{"compound": "aqueous reaction HF + H16OSi10 (SMILES O[SiH]1[SiH]2[SiH2][SiH]3[SiH2][SiH]([SiH2]2)[SiH2][SiH]1[SiH2]3) → H17FOSi10 (SMILES O[SiH](F)[SiH]1[SiH2][SiH]2[SiH2][SiH2][SiH2][SiH]([SiH2]2)[SiH2]1)", "system": "undissociated molecules at 1 mol/L in pure water, no explicit solvent", "method": "ωB97M-V/SMD//B3LYP-D4", "remark": "checked against only a few measurements; the continuum hydrates HF too weakly", "Gibbs free energy of reaction at 25 °C [kJ mol⁻¹]": -93.8, "electronic energy change of the reaction [kJ mol⁻¹]": -127.0}
{"compound": "c-indium oxide", "system": "F-F pair (F_O–Fᵢ), charge +1, spin 1/2, about C1 symmetry, nucleus: In with 6 O at 2.11 to 2.21 Å, 4.52 Å from the atom with the most spin", "method": "PBEsol on HSE06 geometries", "remark": "the isotropic part lacks core polarization", "isotropic hyperfine coupling constant a_iso for ¹¹⁵In [MHz]": -130, "anisotropic ¹¹⁵In hyperfine interaction constant b (A∥ = a + 2b) [MHz]": 4.56}
{"compound": "gaseous Si(OMe)3(OiPr)", "system": "name: isopropoxytrimethoxysilane", "method": "ωB97X-D3(BJ)", "zero-point vibrational energy (ZPVE) [eV]": 6.250}
{"compound": "isolated Ru atom dissolved in a-SiOC (9% C, no H)", "system": "charge +1, mean over cells' lowest sites", "method": "DFT-r2SCAN", "remark": "this method missed its lab check; the glass is a bond-switching model", "nearest-neighbour distance from Ru [Å]": 2.13}
{"compound": "the gas-phase silylation TiCpCl3 + Si2H6 → Ti(SiH3)CpCl2 + SiH3Cl", "method": "PBE0-D3(BJ)//ωB97X-D3(BJ)", "remark": "not checked against measurements", "Δ‡H at 298 K (singlet PES, referenced to separated reactants) [kJ mol⁻¹]": 181.0}
{"compound": "amorphous SiO₂ surface with Si-CH₃ species at an areal density of 4.1 nm⁻²", "system": "C atom (in a molecule with no bond to the surface; bonded to H and 2 C; one of 4 alike) of intact adsorbed benzotriazole, coverage 0.69 per nm²", "method": "PBEsol ΔSCF on r2SCAN+rVV10 geometries", "remark": "not checked against measurements; one small patch, and a learned potential made the glass", "core-level C 1s binding-energy shift (relative to C bonded to H and 2 C in gaseous benzotriazole, 1.38 and 1.41 Å from its heavy neighbours) [eV]": -1.37}
{"compound": "CH₃CH₂CH₂CH/TiN(100) with mixed N/Ti termination", "method": "r2SCAN+rVV10//rev-vdW-DF2", "remark": "the same calculation in rev-vdW-DF2 missed its lab check", "E_f (vs. CH₄(g), H₂(g)) [eV]": 3.74}
{"compound": "gaseous MeNH2", "system": "name: methylamine", "method": "ωB97M-V//ωB97X-D3(BJ)", "N 2p AO contribution to the ionized MO (vertical ionization) [%]": 77, "H 1s AO contribution to the ionized MO (vertical ionization) [%]": 12, "N 2s AO contribution to the ionized MO (vertical ionization) [%]": 6, "r_rms of the orbital vacated on vertical ionisation [Å]": 1.3}
{"compound": "Si(111), with one H on each top Si atom, after replacing 5.2 H per nm² by F", "system": "1.15 nm² cell", "method": "r2SCAN+rVV10", "average Bader charge, before surface modification, on surface Si atoms that receive 1 added F [e]": 0.67, "post-modification mean Bader charge of surface Si bound to 1 added F [e]": 0.84, "mean d(Si–Si) of intact back bonds, pre-modification, surface Si receiving 1 added F [Å]": 2.346, "average length of the unbroken Si–Si back bonds after surface modification, for surface Si atoms with 1 added F attached [Å]": 2.346}
{"compound": "dimolybdenum carbide (Mo₂C)", "space_group": "Pbcn, No. 60", "system": "Cu substitutional on Mo", "method": "optB86b-vdW on r2SCAN geometries", "remark": "not checked against measurements", "heat of solution of copper (references: bulk Cu and bulk Mo) [eV]": 1.74}
{"compound": "In-Ga-O in the amorphous phase (In:Ga at. ratio 1:1)", "system": "O atom (bonded to 2 In and 1 Ga; 3.24 Å from the defect) at interstitial H (charge -1; as H on metal; nearest metals Ga at 1.8 Å, In at 2.0 Å, In at 2.7 Å, In at 3.1 Å and In at 3.4 Å)", "method": "LAK on r2SCAN geometries", "remark": "such values missed their lab check; a learned potential made the glass; usually not the lowest form at this charge; includes a lasting rearrangement of the glass", "C_Q(¹⁷O) [MHz]": 4.83}
{"compound": "the aqueous equilibrium [WO2(OH)2(H2O)2] + C3H6O3 ⇌ [WO(C3H4O3)(OH)2(H2O)] + 2 H2O", "system": "ligand, in any protonation state: L-lactate", "method": "PBE0-D3(BJ)/SMD//B3LYP-D4 with no outer waters", "remark": "not checked against measurements, and ωB97M-V/SMD's mean absolute error on binding constants is 8.1 log units", "log K at 25 °C": 5.2}